Calculated properties

LaGeBi2 (space group P4/mmm) / DFT-r2SCAN / lattice constant a 4.749 Å / lattice constant c 5.029 Å / density 9.217 g/cm³ / mean distance to the nearest neighbour 3.358 Å
Ta5C4N (space group R-3m) / OFR2 / formation energy -0.8 eV/atom
Ca2Ni4AgBi3 (space group P-4m2) / PET-OMat-S (machine-learned potential) / volume 21 Å³/atom
CdAl7 (space group Fm-3m) / BLYP (remark: doubtful) / density of states within about 0.2 eV of the Fermi level 0.382 states/eV per atom
NaAuTe2 (space group C2/m), +1% biaxial strain in the (001) plane / DFT-HSE06 / density of states within about 0.2 eV of the Fermi level 0.142 states/eV per atom
HfZr4In (space group Cmmm) / vdW-DF3-opt2 / volume 22 Å³/atom
In2Al5P3Bi4 (space group R3m) / DFT-PBEsol / formation energy 0.0 eV/atom
ScNi2Zn (space group P4/mmm) / DFT-r2SCAN / density 6.987 g/cm³ / mean distance to the nearest neighbour 2.564 Å / lattice constant a 3.109 Å / lattice constant c 5.599 Å / mean distance from the Sc site to its 14 nearest neighbours 2.822 Å
A15 Nb3Pt (space group Pm-3n), under biaxial strain of -3% in the (110) plane / DFT-PBEsol / calculated band gap 0.0 eV; vs lab value: unstrained Nb3Pt (A15, Pm-3n): band gap = 0 eV (a metal, no gap)
FeAg2CuO4 (space group P2/m) / DFT-r2SCAN (remark: doubtful) / density of states within about 0.2 eV of the Fermi level 0.147 states/eV per atom / spin polarisation near the Fermi level -26.00 % / largest spin moment on one atom 1.810 μB
MnScSb2 (space group P-3m1) / DFT-r2SCAN / density 6.003 g/cm³ / mean distance to the nearest neighbour 2.840 Å / lattice constant a 4.083 Å / lattice constant c 6.578 Å / mean distance from the Sc site to its 8 nearest neighbours 3.034 Å
ordered Mo0.5W0.5C (space group P-6m2) / DFT-PBEsol / volume 10 Å³/atom